According to harmonic transition-state theory on RPBE//rev-vdW-DF2, the reaction HCOOH* → HCOO* + H* on Mo(321) precovered with 3.6 N(CH3)2 per nm² (1.11 nm² cell) (remark: any barrier to entering the layer is left out) has a log10 of the reactive sticking coefficient at 300 °C, neglecting site blocking by the layer of -7.2.